First-principles data

compound  case  functional  remark  result
clean (111)-oriented platinum surface  one impact of a neutral 4 eV Xe atom, 45° off-normal incidence, aimed along a line 1.09 Å from one top-layer Pt atom and 1.00 Å from another, substrate temperature 0 K, depths relative to the highest substrate atom, negative above it  r2SCAN molecular dynamics  one trajectory, not a mean  distance from the impinging particle to its closest neighbor after 1.3 fs of simulation time 4.45 angstrom; distance from the impinging particle to its closest neighbor after 27.2 fs of simulation time 4.01 angstrom; distance from the impinging particle to its closest neighbor after 53.7 fs of simulation time 3.61 angstrom; distance from the impinging particle to its closest neighbor after 80.2 fs of simulation time 3.29 angstrom; distance from the impinging particle to its closest neighbor after 107.4 fs of simulation time 2.85 angstrom; distance from the impinging particle to its closest neighbor after 136.6 fs of simulation time 2.35 angstrom
graphite cut parallel to the (0001) plane  one impact of a neutral 48 eV Ar atom, incidence: normal, impact parameters: 0.08 Å and 1.36 Å (two first-layer C atoms), slab temperature: 0 K, depth origin: topmost host atom, positive downward  r2SCAN molecular dynamics  one trajectory, not a mean  distance from the impinging particle to its closest neighbor after 0.9 fs of simulation time 3.42 angstrom; distance from the impinging particle to its closest neighbor after 5.1 fs of simulation time 2.77 angstrom; distance from the impinging particle to its closest neighbor after 9.4 fs of simulation time 2.14 angstrom; distance from the impinging particle to its closest neighbor after 14 fs of simulation time 1.56 angstrom; distance from the impinging particle to its closest neighbor after 18.3 fs of simulation time 1.27 angstrom; distance from the impinging particle to its closest neighbor after 20.5 fs of simulation time 1.34 angstrom
clean (100)-oriented tungsten surface  one impact of a neutral 8 eV He atom, incidence: normal, impact parameters: 1.41 Å and 1.74 Å (two first-layer W atoms), slab temperature: 0 K, depth origin: topmost host atom, positive downward  r2SCAN molecular dynamics  one trajectory, not a mean  distance from the impinging particle to its closest neighbor after 0.7 fs of simulation time 3.52 angstrom; distance from the impinging particle to its closest neighbor after 4 fs of simulation time 2.93 angstrom; distance from the impinging particle to its closest neighbor after 7.3 fs of simulation time 2.38 angstrom; distance from the impinging particle to its closest neighbor after 10.8 fs of simulation time 1.90 angstrom; distance from the impinging particle to its closest neighbor after 14.6 fs of simulation time 1.56 angstrom; distance from the impinging particle to its closest neighbor after 19.7 fs of simulation time 1.68 angstrom
chlorinated monoclinic HfO2(-111), with 2.3 terminal Cl and 6.9 bridging Cl per nm²  one impact of a neutral 25 eV Ar atom, incident along the normal, aimed at a point 0.1 Å from the highest atom, which is Cl, on a line that passes 0.07 Å from Cl 2.1 Å above the top and 0.70 Å from Hf 0.2 Å below the top, slab at 0 K, depths below the host's highest atom, negative above it  r2SCAN molecular dynamics  one trajectory, not a mean  distance from the impinging particle to its closest neighbor after 78.6 fs of simulation time 3.62 angstrom; distance from the impinging particle to its closest neighbor after 115.4 fs of simulation time 3.64 angstrom; distance from the impinging particle to its closest neighbor after 154.4 fs of simulation time 3.81 angstrom; distance from the impinging particle to its closest neighbor after 193.4 fs of simulation time 3.98 angstrom
clean (111)-oriented copper surface  one impact of a neutral 15 eV Ar atom, incidence: normal, impact parameters: 0.71 Å and 1.90 Å (two first-layer Cu atoms), slab temperature: 0 K, depth origin: topmost host atom, positive downward  r2SCAN molecular dynamics  one trajectory, not a mean  distance from the impinging particle to its closest neighbor after 53 fs of simulation time 2.04 angstrom; distance from the impinging particle to its closest neighbor after 70.6 fs of simulation time 2.38 angstrom; distance from the impinging particle to its closest neighbor after 86.8 fs of simulation time 2.91 angstrom; distance from the impinging particle to its closest neighbor after 102.3 fs of simulation time 3.43 angstrom; distance from the impinging particle to its closest neighbor after 117.5 fs of simulation time 3.76 angstrom; distance from the impinging particle to its closest neighbor after 132.7 fs of simulation time 4.17 angstrom
pristine Si(100) in the p(2×2) asymmetric-dimer structure  one impact of a neutral 25 eV He atom, normal impact, in-plane distance from the aim point 1.79 Å for outermost-layer Si and 0.84 Å for Si at depth 1.4 Å, sample at 0 K, depths referenced to the topmost host atom, negative outward  r2SCAN molecular dynamics  one trajectory, not a mean  distance from the impinging particle to its closest neighbor after 12.4 fs of simulation time 1.25 angstrom; distance from the impinging particle to its closest neighbor after 14.8 fs of simulation time 1.12 angstrom; distance from the impinging particle to its closest neighbor after 47.7 fs of simulation time 0.98 angstrom; distance from the impinging particle to its closest neighbor after 55.9 fs of simulation time 2.19 angstrom; distance from the impinging particle to its closest neighbor after 142.7 fs of simulation time 1.53 angstrom; distance from the impinging particle to its closest neighbor after 252.4 fs of simulation time 1.73 angstrom
Cl-terminated Si0.5Ge0.5(100)-(2×1) (one Cl per dimer atom)  one impact of a neutral 25 eV Ar atom, incident along the normal, on a line that passes 0.53 Å from Cl 2.0 Å above the top and 1.22 Å from Ge at the top, slab at 0 K, depths below the host's highest atom, negative above it  r2SCAN molecular dynamics  one trajectory, not a mean  distance from the impinging particle to its closest neighbor after 1.2 fs of simulation time 3.66 angstrom; distance from the impinging particle to its closest neighbor after 7.1 fs of simulation time 3.02 angstrom; distance from the impinging particle to its closest neighbor after 13 fs of simulation time 2.39 angstrom; distance from the impinging particle to its closest neighbor after 19.3 fs of simulation time 1.82 angstrom; distance from the impinging particle to its closest neighbor after 25.7 fs of simulation time 1.61 angstrom; distance from the impinging particle to its closest neighbor after 29.6 fs of simulation time 1.77 angstrom
clean (0001)-oriented ruthenium surface  one impact of a neutral 25 eV Ar atom, normal incidence, aimed 0.1 Å from the center of the widest gap in the top layer, impact parameters 1.46 and 1.58 Å to two top-layer Ru atoms, slab temperature 0 K, depth measured from the topmost host atom (negative above it)  r2SCAN molecular dynamics  one trajectory, not a mean  distance from the impinging particle to its closest neighbor after 35.8 fs of simulation time 1.74 angstrom; distance from the impinging particle to its closest neighbor after 66.7 fs of simulation time 2.57 angstrom; distance from the impinging particle to its closest neighbor after 86.5 fs of simulation time 2.94 angstrom; distance from the impinging particle to its closest neighbor after 103.6 fs of simulation time 3.28 angstrom; distance from the impinging particle to its closest neighbor after 120.1 fs of simulation time 3.70 angstrom; distance from the impinging particle to its closest neighbor after 136.4 fs of simulation time 4.19 angstrom
rearranged form of amorphous SiO2 with F  one impact of a neutral 25 eV Ar atom, normal incidence, impact parameters 0.56 Å to F (1.4 Å deep) and 0.92 Å to Si (2.3 Å deep), slab at 0 K, depth measured from the topmost host atom, positive inward  r2SCAN molecular dynamics  one trajectory, not a mean; a learned potential made the glass  distance from the impinging particle to its closest neighbor after 1.2 fs of simulation time 3.25 angstrom; distance from the impinging particle to its closest neighbor after 7.1 fs of simulation time 2.61 angstrom; distance from the impinging particle to its closest neighbor after 13.1 fs of simulation time 2.00 angstrom; distance from the impinging particle to its closest neighbor after 19.8 fs of simulation time 1.61 angstrom; distance from the impinging particle to its closest neighbor after 30.8 fs of simulation time 1.93 angstrom; distance from the impinging particle to its closest neighbor after 48 fs of simulation time 2.14 angstrom